DFT results

ZrTi2 (Cmcm) by DFT (r2SCAN) => mass density 5.31 g cm⁻³, energy of cohesion 4.96 eV atom⁻¹, total DOS at the Fermi energy 0.895 per eV per atom
AgCa2O3 (C2/c, #15) by DFT (r2SCAN) => mass density 4.85 g cm⁻³, energy above the lowest-energy combination of other phases 29 meV atom⁻¹, energy of cohesion 4.79 eV atom⁻¹
CoKNi2O6 (P1, #1) by r2SCAN+U => mass density 4.24 g cm⁻³, energy above the lowest-energy combination of other phases 111 meV atom⁻¹
Be4CuFO4 (P3m1, #156) by r2SCAN+U => mass density 3.90 g cm⁻³, energy above the lowest-energy combination of other phases 8 meV atom⁻¹
HfMo (Pm-3m, #221) by DFT (r2SCAN) => mass density 12.56 g cm⁻³, energy of cohesion 5.97 eV atom⁻¹, total DOS at the Fermi energy 1.615 per eV per atom
Heusler Fe2SnTi by DFT (r2SCAN) => mass density 8.01 g cm⁻³, energy above the lowest-energy combination of other phases 69 meV atom⁻¹, energy of cohesion 4.43 eV atom⁻¹, total DOS at the Fermi energy 0.55 per eV per atom
B3BeC2Tm2 (Pmc21, #26) by DFT (r2SCAN) => mass density 7.86 g cm⁻³, energy above the lowest-energy combination of other phases 42 meV atom⁻¹, total DOS at the Fermi energy 0.20 per eV per atom
PdPt3Si4S4 (R3) by r2SCAN+rVV10 => mass density 7.96 g cm⁻³, energy above the lowest-energy combination of other phases 73 meV atom⁻¹, energy of cohesion 5.27 eV atom⁻¹
Nb3As (Pm-3n) by r2SCAN+rVV10 => mass density 8.79 g cm⁻³, energy of cohesion 6.27 eV atom⁻¹, total DOS at the Fermi energy 0.353 per eV per atom
GaVO4 (P21/c) by DFT (r2SCAN) => mass density 3.26 g cm⁻³, energy above the lowest-energy combination of other phases 15 meV atom⁻¹, energy of cohesion 5.46 eV atom⁻¹
BF7S (I23, #197) by r2SCAN+rVV10 => mass density 1.30 g cm⁻³, energy above the lowest-energy combination of other phases 33 meV atom⁻¹, energy of cohesion 4.05 eV atom⁻¹
2H-SZn by DFT (r2SCAN) => mass density 4.13 g cm⁻³, energy above the lowest-energy combination of other phases -597 meV atom⁻¹, energy of cohesion 3.19 eV atom⁻¹; vs experiment: density 4.09 g/cm³ (wurtzite 2H, X-ray density); SZn (phase not stated): cohesive energy 145.8 kcal/mol, or 3.161 eV per atom
Sc2MoC3 (C2/m) by DFT (r2SCAN) => mass density 5.35 g cm⁻³, energy of cohesion 6.58 eV atom⁻¹, total DOS at the Fermi energy 0.173 per eV per atom
Hg3Mg3Rb4Te8 (P-1, #2) by r2SCAN+rVV10 => mass density 5.23 g cm⁻³, energy above the lowest-energy combination of other phases 10 meV atom⁻¹, energy of cohesion 2.60 eV atom⁻¹
Fe2O3Pr2Te2 (I4/mmm, #139) by DFT (r2SCAN) => mass density 6.71 g cm⁻³, energy above the lowest-energy combination of other phases 92 meV atom⁻¹
In17Mg4N30Sn4Y5 (P3, #143) by DFT (r2SCAN) => mass density 6.15 g cm⁻³, energy above the lowest-energy combination of other phases 49 meV atom⁻¹, energy of cohesion 4.22 eV atom⁻¹